Simulation summary

Q: What does r2SCAN+rVV10 give for the reaction Si-O + H2S → Si-SH + H-O of one molecule with one Si-O bond in Si<sub>36</sub>F<sub>8</sub>O<sub>68</sub> model of FSG (SiOF) containing 7 atom % F (at one 1.62 Å bond picked as typical, with the attacked Si bonded to 4 O, and the leaving O to 2 Si at an angle of 142° to the bond, with the molecule beside it, before it reacts) (remark: the glass is a bond-switching model)?
A: The Bader charge on Si at the site of attack is 3.28 e, the Bader charge of the leaving oxygen is -1.63 e, the Bader charge q of the S from the incoming molecule is 0.02 e and the net atomic charge of the transferred H from Bader analysis is 0.01 e.

Task: estimate the r2SCAN+rVV10 result for the reaction Si-O + HBr → Si-Br + H-O of one molecule with one Si-O bond in Si<sub>40</sub>O<sub>40</sub>N<sub>18</sub>C<sub>10</sub>H<sub>14</sub> model of amorphous SiOCN with 11 at.% hydrogen (at one 1.67 Å bond picked for a low product, with the attacked Si bonded to 3 O and 1 C, and the leaving O to 2 Si at an angle of 153° to the bond, in the product) (remark: the glass is a bond-switching model).
Answer: Bader charge on Si at the site of attack 2.98 e, Bader charge of the leaving oxygen -1.46 e, Bader charge q of the Br from the incoming molecule -0.68 e and net atomic charge of the transferred H from Bader analysis 0.63 e

Task: estimate the r2SCAN+rVV10 result for the reaction Si-O + HCl → Si-Cl + H-O of one molecule with one Si-O bond in compacted SiO<sub>2</sub> glass (at one 1.65 Å bond picked for a low transition state, with the attacked Si bonded to 4 O, and the leaving O to 2 Si at an angle of 116° to the bond, with the molecule beside it, before it reacts) (remark: the glass is a bond-switching model).
Answer: Bader charge on Si at the site of attack 3.26 e, Bader charge of the leaving oxygen -1.62 e, Bader charge q of the Cl from the incoming molecule -0.34 e and net atomic charge of the transferred H from Bader analysis 0.34 e